DFT results

- SnCSi6 (R3m), neutral C monovacancy, 32-atom cell, chemical potentials of the pure elements: PET-MAD-S 1.6 (machine-learned potential) defect formation enthalpy ΔH_f -0.1 eV